{"compound": "monoclinic ordered SnPtS₂Te₁.₅Se₀.₅", "space_group": "Cm, no. 8", "method": "r2SCAN+D3(BJ)", "mean distance from Te to its 3 nearest neighbours [Å]": 2.733, "mean distance from Se to its 3 nearest neighbours [Å]": 2.595}
{"compound": "rhombohedral ordered InP₀.₄As₀.₆", "space_group": "R3m, no. 160", "method": "PBEsol", "volume [Å³ per atom]": 27.0}
{"compound": "RuB", "space_group": "P-6m2", "system": "+2% biaxial strain in the (10-10) plane", "method": "AM05", "volume [Å³ per atom]": 10.1}
{"compound": "tetragonal Mg₄Sb₂O", "space_group": "I4/mmm, no. 139", "system": "in the Mg₄Bi₂O lattice", "method": "r2SCAN", "remark": "without LO-TO splitting", "highest zone-center phonon [cm⁻¹]": 360}
{"compound": "rhombohedral CsK₂BiF₆", "space_group": "R3, no. 146", "system": "under 3 GPa pressure", "method": "r2SCAN+D3(BJ)", "mean electronic relative permittivity": 2.303, "long-wavelength refractive index (mean over directions)": 1.518, "birefringence (extraordinary less ordinary index)": -0.023}
{"compound": "rhombohedral Al₄BP₅", "space_group": "R3m, no. 160", "method": "LDA", "electron effective mass [electron masses]": 0.34}
{"compound": "monoclinic ordered MoS₀.₅SeTe₀.₅", "space_group": "Pm, no. 6", "system": "(001) in-plane biaxial strain of -2%", "method": "HSE06+D3", "remark": "without LO-TO splitting", "highest zone-center phonon [cm⁻¹]": 430}
{"compound": "monoclinic ordered NbAs₀.₅P₀.₅", "space_group": "Pc, no. 7", "method": "r2SCAN+D3(BJ)", "formation energy [eV per atom]": -0.97}
{"compound": "trigonal SrMgAu₂Al₂", "space_group": "P3̄m1, no. 164", "method": "HSE06", "volume [Å³ per atom]": 21.8}
{"compound": "trigonal SrGaSb", "space_group": "P3m1, no. 156", "method": "BEEF-vdW", "elastic Debye temperature [K]": 190.6}
{"compound": "rhombohedral ordered PbS₀.₈Se₀.₂", "space_group": "R3m, no. 160", "method": "MACE-MPA-0 (machine-learned potential)", "volume [Å³ per atom]": 30.7}
{"compound": "tetragonal BaCaBiF", "space_group": "P4/nmm, no. 129", "method": "PBEsol", "remark": "doubtful", "static dielectric constant": 17.4}